First-principles data

| crystal | symmetry | system | method | remark | result |
|---|---|---|---|---|---|
| BaPd2S4 | P2_1/m | biaxial ε∥ = -1.6%, (001) plane | PBEsol | - | effective mass of electrons 0.97 mₑ |
| L10 FeNi | - | at p = 4 GPa | SevenNet-0 (machine-learned potential) | - | lowest optical phonon frequency at Γ (imaginary shown as negative) 180.2 1/cm |
| CrRhNi2 | F222 | biaxial ε∥ = +2.4%, (001) plane | r²SCAN | doubtful | electronic DOS in a window of about ±0.4 eV centered on the Fermi energy 1.201 states/eV per atom; max. atomic spin moment ms 2.798 Bohr magnetons; half-trace of the in-plane stress tensor (compression negative) 5.972 GPa |
| FeNi2Sb | Fm-3m | - | PET-OMat-S (machine-learned potential) | not the ground state | formation energy per atom 0.03 eV per atom |
| FrRb2TaTe4 | P-42c | P222 ordered phase, 33% dissimilar pairs | optPBE-vdW | - | directionally averaged hole effective mass (harmonic mean) 1.008 mₑ |
| Mg5Mn2Se3Te4 | R3m | - | HSE06 | - | computed band-gap energy 1.72 eV |
| AgCdInSe3 | P1 | Cm order with 71% unlike pairs | HSE06 | - | unit-cell edge length a 4.291 Å; unit-cell edge length b 6.177 Å; lattice parameter c 7.479 Å; ρ 5.543 g/cm3; mean nearest-neighbour (NN) spacing 2.602 Å |
| NaBaHgBi | F-43m | +0.5% biaxial strain in the (111) plane | GW (G0W0@r2SCAN) | - | computed band-gap energy 1.22 eV |